Computed values

a C dangling bond (backed by three C, a C on a Si site of the top layer) with added SH near the interface of SiO2 on the polar faces of 4H-SiC (model 4), 1.1 Å into the 4H-SiC from interface 1, the Si face, (0001), of 4H-SiC against SiO2
functional: DFT-HSE06
remark: one site in one model; its depth differs with its charge; this method missed its lab check
isotropic S-33 hyperfine coupling of the atom with the most spin (charge state +1): 33.4 MHz